We ran r2SCAN shifted to the HSE06 gap on NaLiMgF4 [Imma] and found that its static refractive index n(0) is 1.33, its clamped-ion dielectric permittivity ε(∞) is 1.77, its index of refraction n for 589 nm light is 1.34, its long-wavelength Δn is 0.003, its optical anisotropy Δn (589 nm) is 0.003 and its Abbe's number is 110.